Simulation summary

crystal, symmetry, case, theory, true shear stress (at 21% shear strain) [GPa], true shear stress (at 24.5% shear strain) [GPa], true shear stress (at 28% shear strain) [GPa], true shear stress (at 31.5% shear strain) [GPa]
Ge, Fd-3m, "ordered alloy with Si on 1 of 16 Ge sites, neutral Ge15Si cell of symmetry F-43m, in shear on (111) along [11-2], other stresses relaxed", RPBE, 5.04, 5.06, 4.98, 4.92